Calculated properties

With PBEsol, we obtain for a neutral Se vacancy (next to 1 Fe and 2 V) in V3FeGaSe8 (space group R3m) (26-atom cell, from the pure elements) a defect formation energy of 3.2 eV.

Calculations on RbAu2PSe4(010) (space group I222) (8.0 Å thin film) with r²SCAN yield an ionization potential of 5.5 eV.

Calculations on NbMoN (space group P4/nmm) with optB88-vdW yield a density of states within about 0.2 eV of the Fermi level of 0.313 states/eV per atom.

With HSE06, we obtain for CaPt6B2(10-11) (space group P6/mmm) (10.8 Å thin film) (remark: doubtful: it includes the strain energy of another functional's geometry) a surface energy of 1.7 J/m².